DFT results

Pt2Ag (space group P21/m), (100) surface, 8.1 Å film
functional: mBEEF
density of states N(E) averaged over approximately EF ± 0.2 eV: 1.139 states/eV per atom

(100) WTi₂Si₂ surface (space group #127), d_slab = 9.7 Å
functional: HISS+SOC
density of states N(E) averaged over approximately EF ± 0.2 eV: 0.408 states/eV per atom

(110) Ag₄Au₄Pt surface (space group #139), d_slab = 12.1 Å
functional: HSE06
density of states N(E) averaged over approximately EF ± 0.2 eV: 0.192 states/eV per atom

Rh₄Cr₃Mo (space group #139)
functional: PBEsol
remark: not the ground state
density of states N(E) averaged over approximately EF ± 0.2 eV: 0.826 states/eV per atom
electron spin polarization in an energy window around EF: 5.18 %
largest local spin magnetic moment μ_spin: 0.829 Bohr magnetons

(110) Pt₃La₃P₂ surface (space group #63), d_slab = 7.8 Å
functional: HSE06
density of states N(E) averaged over approximately EF ± 0.2 eV: 0.461 states/eV per atom

(112̄0) Ga₂Fe₃ surface (space group #166), d_slab = 6.1 Å
functional: PBEsol
density of states N(E) averaged over approximately EF ± 0.2 eV: 0.951 states/eV per atom
electron spin polarization in an energy window around EF: -46.75 %
largest local spin magnetic moment μ_spin: 2.495 Bohr magnetons

(100) CuPtMg₄ surface (space group #97), d_slab = 9.6 Å
functional: HSE06
density of states N(E) averaged over approximately EF ± 0.2 eV: 0.348 states/eV per atom

(100) ZnNi₂Co surface (space group #139), d_slab = 3.5 Å
functional: LDA
density of states N(E) averaged over approximately EF ± 0.2 eV: 1.589 states/eV per atom
electron spin polarization in an energy window around EF: -71.39 %
largest local spin magnetic moment μ_spin: 1.677 Bohr magnetons